Calculations on a shorted capacitor of wurtzite AlN (0001) between Pt(111) electrodes (8 cation planes thick, fcc Pt strained to fit the film, single domain, with 1/3 F added for each outermost cation at its top interface, polarized away from the top interface) with LDA on r²SCAN+rVV10 geometries (remark: not checked against measurements; an interface reacted; an electrode reconstructed in the reference capacitor; includes any change in the interface's reconstruction) yield an energy change from the stoichiometric interface (relative to F2 at 0 K, uncorrected) of -1.60 eV per F added.
Calculations on a short-circuited metal-insulator-metal stack (metal: Pt(111), insulator: wurtzite Al0.67Sc0.33N(0001)) (8 cation planes thick, ordered alloy with zigzag chains of the rarer cation, fcc Pt strained to fit the film, single domain, with 1/3 F added for each outermost cation at its top interface, polarized away from the top interface) with LDA on r²SCAN+rVV10 geometries (remark: not checked against measurements; an interface reacted; includes any change in the interface's reconstruction) yield an energy change from the stoichiometric interface (relative to F2 at 0 K, uncorrected) of -2.52 eV per F added.